[HSE06 hybrid DFT] Co₅NiS₈ (space group No. 119), neutral Ni-on-S antisite defect (NiS) (next to 3 Co and 1 Ni), 28-atom cell: electronic DOS in a window of about ±0.4 eV centered on the Fermi energy = 0.384 states/eV per atom
[HISS] Mg₂ZrPt₃ (space group No. 123), neutral Zr-on-Pt antisite defect (ZrPt) (next to 8 Mg and 4 Pt), 24-atom cell: electronic DOS in a window of about ±0.4 eV centered on the Fermi energy = 0.392 states/eV per atom
[DFT-LDA] Ba₂ZnGa₄Si₃ (space group No. 115): electronic DOS in a window of about ±0.4 eV centered on the Fermi energy = 0.298 states/eV per atom
[MS-PBEl] Mo₄C₃Si (space group No. 25), Ga at the Si position (GaSi), 1 in 4: electronic DOS in a window of about ±0.4 eV centered on the Fermi energy = 0.389 states/eV per atom
[optPBE-vdW] SrZn3Ga9 (space group C2/m), Si substituting for Ga (site 1 of 5), 11.1% Si: electronic DOS in a window of about ±0.4 eV centered on the Fermi energy = 0.349 states/eV per atom
[DFT (PBEsol)] Mg3HfIn4 (space group C2/m), Zn substituting for Mg (next to 4 Hf and 8 In), 1 in 12: electronic DOS in a window of about ±0.4 eV centered on the Fermi energy = 0.468 states/eV per atom
[r²SCAN+SOC] YScSe₂ (space group No. 160), neutral Se vacancy (VSe) (site 2 of 2), 28-atom cell: electronic DOS in a window of about ±0.4 eV centered on the Fermi energy = 0.467 states/eV per atom
[DFT-LDA] BaMn₂Sn₂ (space group No. 139): electronic DOS in a window of about ±0.4 eV centered on the Fermi energy = 0.611 states/eV per atom, maximum atom-resolved spin moment = 3.273 μ_B
[DFT-LDA] vanadium aluminium carbide MAX phase: electronic DOS in a window of about ±0.4 eV centered on the Fermi energy = 0.556 states/eV per atom
[DFT (PBEsol)] Mg₄IrRhSn₂ (space group No. 187), Co at the Rh position (CoRh), 1 in 4: electronic DOS in a window of about ±0.4 eV centered on the Fermi energy = 0.419 states/eV per atom
[r2SCAN meta-GGA] Sr2MgCu3As4 (space group P-4m2): electronic DOS in a window of about ±0.4 eV centered on the Fermi energy = 0.151 states/eV per atom
[r²SCAN+rVV10] Ca₂Y₄Ag₃ (space group No. 38): electronic DOS in a window of about ±0.4 eV centered on the Fermi energy = 0.881 states/eV per atom
[HSE06 hybrid DFT] TaTi₂Si₃ (space group No. 10), neutral Ta vacancy (VTa), 36-atom cell: electronic DOS in a window of about ±0.4 eV centered on the Fermi energy = 0.423 states/eV per atom
[BEEF-vdW] WP2 (space group Cmc21), Li substituting for W, 25% Li: electronic DOS in a window of about ±0.4 eV centered on the Fermi energy = 0.262 states/eV per atom
[DFT (PBEsol)] Ta₄V₂C₃ (space group No. 156): electronic DOS in a window of about ±0.4 eV centered on the Fermi energy = 0.430 states/eV per atom
[optB88-vdW] ScIrNiIn (space group No. 216), neutral Ni vacancy (VNi), 32-atom cell: electronic DOS in a window of about ±0.4 eV centered on the Fermi energy = 0.568 states/eV per atom
[r2SCAN meta-GGA] Ca2Zn11CuGe4 (space group I4/mmm): electronic DOS in a window of about ±0.4 eV centered on the Fermi energy = 0.209 states/eV per atom, formation energy referenced to the P4/mmm phases of CaCu₆Ge₂ and CaZn₆Ge₂ = -18.54 meV atom⁻¹
[r2SCAN meta-GGA] La₂ScPt₄Ga₃ (space group No. 115), neutral Pt-on-Ga antisite defect (PtGa) (8-fold site), 30-atom cell: electronic DOS in a window of about ±0.4 eV centered on the Fermi energy = 0.653 states/eV per atom
[WC] dititanium carbide (space group No. 141): electronic DOS in a window of about ±0.4 eV centered on the Fermi energy = 0.520 states/eV per atom
[HISS] Fe₂Sc₄Si₃Ge (space group No. 8): electronic DOS in a window of about ±0.4 eV centered on the Fermi energy = 0.238 states/eV per atom
[r²SCAN+SOC] AuSnSb (space group No. 146): electronic DOS in a window of about ±0.4 eV centered on the Fermi energy = 0.433 states/eV per atom
[BEEF-vdW] CaZn₃In (space group No. 42): electronic DOS in a window of about ±0.4 eV centered on the Fermi energy = 0.441 states/eV per atom
[DFT (PBEsol)] Ta₃NbMo₄ (space group No. 123): electronic DOS in a window of about ±0.4 eV centered on the Fermi energy = 0.683 states/eV per atom
[SOGGA11] InGaAl₂Sb₄ (space group No. 111), Sn at the In position (SnIn), 1 in 6: electronic DOS in a window of about ±0.4 eV centered on the Fermi energy = 0.421 states/eV per atom
[r2SCAN meta-GGA] BaPtIn5 (space group P4/mmm), neutral Pt-on-In antisite (3-fold site), 28-atom cell: electronic DOS in a window of about ±0.4 eV centered on the Fermi energy = 0.391 states/eV per atom
[r2SCAN meta-GGA] MgPd₂Ga (space group No. 225): electronic DOS in a window of about ±0.4 eV centered on the Fermi energy = 0.379 states/eV per atom
[r2SCAN meta-GGA] PdNiGe (space group No. 129), Fe at the Ni position (FeNi), 12.5% Fe: electronic DOS in a window of about ±0.4 eV centered on the Fermi energy = 0.340 states/eV per atom
[mBEEF] LiTi₃O₆ (space group No. 146), neutral Li-on-Ti antisite defect (LiTi) (site 3 of 3), 40-atom cell: electronic DOS in a window of about ±0.4 eV centered on the Fermi energy = 0.277 states/eV per atom, spin polarisation in the vicinity of the Fermi level = 26.84 %, total spin magnetic moment of the cell = 0.995 μ_B, maximum atom-resolved spin moment = 0.160 μ_B
[r2SCAN meta-GGA] SrAuZnGa₂ (space group No. 119), neutral Au vacancy (VAu), 25-atom cell: electronic DOS in a window of about ±0.4 eV centered on the Fermi energy = 0.423 states/eV per atom
[HSE06 hybrid DFT] Ba₂AuCu (space group No. 26), neutral Ba vacancy (VBa) (next to 4 Au and 3 Cu), 32-atom cell: electronic DOS in a window of about ±0.4 eV centered on the Fermi energy = 0.553 states/eV per atom
[HSE06 hybrid DFT] Ta2WMo2Si3 (space group C2/c), Ti substituting for Ta, 1 in 8: electronic DOS in a window of about ±0.4 eV centered on the Fermi energy = 0.366 states/eV per atom
[HISS] Au2Cu (space group I4/mmm), Pd substituting for Au, 1 in 18 (remark: doubtful: the cells may differ in a second way, such as a distortion that only some of them made, so their differences needn't come from the stated change): electronic DOS in a window of about ±0.4 eV centered on the Fermi energy = 0.195 states/eV per atom